Computed values

Calculations on gadolinium-doped tetragonal ZrO$_2$ (space group P42/nmc) with Gd on 6.25% of its cation sites and compensating vacancies on 1.56% of its O sites (clamped to the polar phase's (111) plane at +1% biaxial strain, in its own lowest orientation, one quasi-random Zr30Gd2O63 cell) with PBEsol (remark: the same calculation in r2SCAN+rVV10 missed its lab check) yield a mean static permittivity (at fixed strain) of 52.2, a static permittivity normal to the film (at fixed strain, with its fourfold axis at about 55° to the film's normal) of 33.6, a lowest principal static permittivity (at fixed strain) of 21.8, a middle principal static permittivity (at fixed strain) of 42.6 and a highest principal static permittivity (at fixed strain) of 92.1.
Calculations on monoclinic HfO$_2$ (P21/c) (clamped to the polar phase's (001) plane at +1% biaxial strain, in its own lowest orientation) with LDA (remark: not checked against measurements) yield a mean static permittivity (at fixed strain) of 18.0, a static permittivity normal to the film (at fixed strain, with its long axis along the film's normal and its twofold axis in the film's plane) of 14.7, a mean optical permittivity of 5.00, a lowest principal static permittivity (at fixed strain) of 14.5, a middle principal static permittivity (at fixed strain) of 19.2 and a highest principal static permittivity (at fixed strain) of 20.4.
Calculations on Sb-doped polar orthorhombic Hf$_{0.5}$Zr$_{0.5}$O$_2$ (Pca2₁) with Sb on 12.5% of cation sites and charge-compensating vacancies on 3.12% of O sites (stress-free, one quasi-random Hf14Zr14Sb4O62 cell) with r²SCAN yield a mean static permittivity (at fixed strain) of 32.6, a static permittivity along the long axis a (at fixed strain) of 24.5, a static permittivity along b (at fixed strain) of 30.3 and a static permittivity along the polar axis c (at fixed strain) of 42.9.
Calculations on oxygen-deficient m-ZrO$_2$, S.G. P21/c, 1.56% of the oxygen sublattice vacant without charge compensation (clamped to the polar phase's (001) plane at +2% biaxial strain, in its own lowest orientation, Zr32O63 cell) with r²SCAN (remark: not checked against measurements) yield a mean static permittivity (at fixed strain) of 19.9, a static permittivity normal to the film (at fixed strain, with its long axis in the film's plane and its twofold axis in the film's plane) of 22.7, a mean optical permittivity of 5.02, a lowest principal static permittivity (at fixed strain) of 16.7, a middle principal static permittivity (at fixed strain) of 20.3 and a highest principal static permittivity (at fixed strain) of 22.7.
With r2SCAN+rVV10, we obtain for Pca2_1 Hf$_{0.5}$Zr$_{0.5}$O$_2$:(Gd,Sc) with 3.12% Gd and 3.12% Sc on the cation sublattice and 1.56% charge-compensating V_O on the O sublattice (stress-free, one quasi-random Hf15Zr15GdScO63 cell) a mean static permittivity (at fixed strain) of 23.4, a static permittivity along the long axis a (at fixed strain) of 20.2, a static permittivity along b (at fixed strain) of 24.4 and a static permittivity along the polar axis c (at fixed strain) of 25.6.
With r²SCAN, we obtain for Gd-doped m-Hf$_{0.5}$Zr$_{0.5}$O$_2$ (P21/c), 6.25 cat% Gd, with 1.56% compensating O vacancies (clamped to the polar phase's (001) plane at -2% biaxial strain, in its own lowest orientation, one quasi-random Hf15Zr15Gd2O63 cell) (remark: not checked against measurements) a mean static permittivity (at fixed strain) of 17.8, a static permittivity normal to the film (at fixed strain, with its long axis along the film's normal and its twofold axis in the film's plane) of 15.6, a mean optical permittivity of 4.66, a lowest principal static permittivity (at fixed strain) of 15.2, a middle principal static permittivity (at fixed strain) of 18.7 and a highest principal static permittivity (at fixed strain) of 19.4.
With r2SCAN+rVV10 with PBEsol's Born charges and ε∞, we obtain for perovskite SrTiO3 with 1 La for Sr and 1 Sc for Ti in 8 formula units (one quasi-random cell, stress-free, space group R3, pseudocubic axes a ≤ b ≤ c, single domain at 0 K and fixed strain) (remark: this method missed its lab check; a very soft mode makes the permittivity uncertain along one axis; the cell is polar, so this may be a frozen ferroelectric's response; omits the quantum motion that keeps real SrTiO3 non-polar) a mean static permittivity of 129, a static permittivity along a of 129, a static permittivity along b of 129 and a static permittivity along c of 129.
With PBEsol, we obtain for gallium-doped tetragonal Hf$_{0.5}$Zr$_{0.5}$O$_2$ (space group P42/nmc) with Ga on 6.25% of its cation sites and compensating vacancies on 1.56% of its O sites (clamped to the polar phase's (001) plane at -3% biaxial strain, in its own lowest orientation, one quasi-random Hf15Zr15Ga2O63 cell) (remark: the same calculation in r2SCAN+rVV10 missed its lab check) a mean static permittivity (at fixed strain) of 44.4, a static permittivity normal to the film (at fixed strain, with its fourfold axis along the film's normal) of 18.9, a lowest principal static permittivity (at fixed strain) of 18.9, a middle principal static permittivity (at fixed strain) of 47.1 and a highest principal static permittivity (at fixed strain) of 67.1.
With PBEsol, we obtain for a periodically repeated stack of (001)-oriented TiO$_2$ and HfO$_2$ layers on a common anatase lattice (1 and 1 cation planes in turn, stress-free, space group C2, the ideal anatase cell's axes a ≤ b, single domain at 0 K and fixed strain) (remark: the same calculation in r2SCAN+rVV10 missed its lab check; the cell is polar, so this may be a frozen ferroelectric's response) a mean static permittivity of 37.5, a static permittivity normal to the layers of 23.6, a static permittivity along a of 44.3, a static permittivity along b of 44.3 and a static permittivity along c of 23.8.
With LDA, we obtain for perovskite LaAlO3 ((111) film at +2% biaxial strain, space group R-3c, pseudocubic axes a ≤ b ≤ c, single domain at 0 K and fixed strain) (remark: not checked against measurements) a mean static permittivity of 26.9, a static permittivity normal to the film of 27.8, a static permittivity along a of 26.9, a static permittivity along b of 26.9 and a static permittivity along c of 26.9.
Calculations on Be-doped polar orthorhombic Hf$_{0.5}$Zr$_{0.5}$O$_2$ (Pca2₁) with Be on 3.12% of cation sites and charge-compensating vacancies on 1.56% of O sites ((001) film at -2% biaxial strain, one quasi-random Zr16Hf15BeO63 cell) with LDA (remark: not checked against measurements) yield a mean static permittivity (at fixed strain) of 21.9, a static permittivity normal to the film (at fixed strain) of 24.2, a mean optical permittivity of 5.25, a static permittivity along the long axis a (at fixed strain) of 18.6, a static permittivity along b (at fixed strain) of 22.8 and a static permittivity along the polar axis c (at fixed strain) of 24.2.
Calculations on polar orthorhombic (Pca21) ZrO2 with Sb on 6.25% of the cation sites and compensating vacancies on 1.56% of the O sites (stress-free, one quasi-random Zr30Sb2O63 cell) with HSE06 yield a mean static permittivity (at fixed strain) of 25.7, a static permittivity along the long axis a (at fixed strain) of 22.7, a static permittivity along b (at fixed strain) of 27.2 and a static permittivity along the polar axis c (at fixed strain) of 27.3.
Calculations on yttrium-doped tetragonal HfO$_2$ (space group P42/nmc) with Y on 6.25% of its cation sites and compensating vacancies on 1.56% of its O sites (clamped to the polar phase's (001) plane at -2% biaxial strain, in its own lowest orientation, one quasi-random Hf30Y2O63 cell) with r²SCAN (remark: the same calculation in r2SCAN+rVV10 missed its lab check) yield a mean static permittivity (at fixed strain) of 47.1, a static permittivity normal to the film (at fixed strain, with its fourfold axis in the film's plane) of 60.3, a lowest principal static permittivity (at fixed strain) of 19.9, a middle principal static permittivity (at fixed strain) of 45.2 and a highest principal static permittivity (at fixed strain) of 76.4.
With LDA, we obtain for rock-salt MgO with 1 Be for Mg in 16 formula units ((001) film clamped to the lattice of VN, space group Cm, pseudocubic axes a ≤ b, single domain at 0 K and fixed strain) (remark: the same calculation in r2SCAN+rVV10 missed its lab check; r2SCAN+rVV10 misses the rise in permittivity seen in real (Be,Mg)O films) a mean static permittivity of 11.3, a static permittivity normal to the film of 12.7, a static permittivity along a of 10.5, a static permittivity along b of 10.5 and a static permittivity along c of 12.7.
With r2SCAN+rVV10, we obtain for polar orthorhombic (Pca21) HfO2 with Be on 3.12% of the cation sites and compensating vacancies on 1.56% of the O sites (stress-free, one quasi-random Hf31BeO63 cell) a mean static permittivity (at fixed strain) of 20.9, a static permittivity along the long axis a (at fixed strain) of 18.4, a static permittivity along b (at fixed strain) of 22.6 and a static permittivity along the polar axis c (at fixed strain) of 21.7.
Calculations on tetragonal (P42/nmc) Hf0.5Zr0.5O2 with Al on 6.25% of the cation sites, Ga on 6.25% of the cation sites and compensating vacancies on 3.12% of the O sites (stress-free, one quasi-random Hf14Zr14Al2Ga2O62 cell) with PBEsol (remark: the same calculation in r2SCAN+rVV10 missed its lab check; the tetragonal cell is distorted, and is tetragonal only on average) yield a mean static permittivity (at fixed strain) of 31.4, a lowest principal static permittivity (at fixed strain) of 19.9, a middle principal static permittivity (at fixed strain) of 29.5 and a highest principal static permittivity (at fixed strain) of 44.7.